DFT results

Calculations on vanadium substituting for Sc in scandium aluminum nitride (ScAl$_{7}$N$_{8}$) (#8) (alloy with an ordered atomic arrangement) with r2SCAN yield a vanadium Bader net charge at a total defect charge of +2 of 2.03 e, a vanadium Bader net charge at a total defect charge of +1 of 1.89 e, a vanadium Bader net charge at a total defect charge of 0 of 1.67 e and a vanadium Bader net charge at a total defect charge of -1 of 1.36 e.